GW (G0W0@r2SCAN) gives Sn<sub>2</sub>KF<sub>5</sub> (I4/mmm, #139) (start: r²SCAN) a computed E<sub>gap</sub> of 5.56 eV.

DFT-r2SCAN predicts that NiSrP (P-6m2, #187) has a V/N of 19.8 Å3/atom.